DFT results

bare, unpassivated (0001) surface of the α polymorph of Al2O3, surface Al atom (bonded to 3 O, and to C of the adsorbate; 0.3 Å above the adsorbate-free surface's top heavy atom) beside intact adsorbed thiophene, θ = 0.73 nm⁻² | r²SCAN ΔSCF on r²SCAN+rVV10 geometries (remark: its lab check passed, but had no case like this; its calibration, in a metal, may not carry over) | binding energy Eb of the aluminum 2p3/2 level with respect to the vacuum level of the surface without adsorbates (calibrated to one measured line): 78.51 eV
pristine AlN(10-10), surface Al atom (bonded to 4 N, and to In of the adsorbate; 1.0 Å below the adsorbate-free surface's top heavy atom) beside intact adsorbed InMe3, θ = 1.08 nm⁻² | r²SCAN ΔSCF on r²SCAN+rVV10 geometries (remark: its lab check passed, but had no case like this; partly dissociated, with a bond stretched by over 18%; its calibration, in a metal, may not carry over; at best metastable, as a reacted form is lower) | binding energy Eb of the aluminum 2p3/2 level with respect to the vacuum level of the surface without adsorbates (calibrated to one measured line): 77.61 eV